DFT results

Q: What does HSE06 give for a magnesium-for-gallium substitution adjacent to a zinc-for-gallium substitution (Mg_Ga–Zn_Ga) in GaN (gallium nitride) (charge -1, spin 1/2, about C1 symmetry, nucleus: Zn with 4 N at 1.99 to 2.06 Å, part of the defect, 2.06 Å from the atom with the most spin)?
A: The quadrupole coupling constant of ⁶⁷Zn is 28.6 MHz, the asymmetry of the EFG tensor is 0.47, the integrated spin magnetization in the atom's Voronoi volume is 0.041 electrons, the s-orbital spin population in the atom's PAW sphere is -0.010 electrons, the spin-up minus spin-down p occupation in the atom's PAW sphere is 0.016 electrons and the integrated d spin density inside the atomic PAW sphere is 0.039 electrons.

Task: estimate the DD-PBE0 on HSE06 geometries result for Ag on Zn's site next to Sn on Zn's site in wurtzite ZnO (P63mc) (charge +2, spin 1/2, about C1 symmetry, nucleus: Zn with 4 O at 1.96 to 1.98 Å, 3.44 Å from the atom with the most spin).
Answer: quadrupole coupling constant of ⁶⁷Zn 2.88 MHz and integrated spin magnetization in the atom's Voronoi volume 0.003 electrons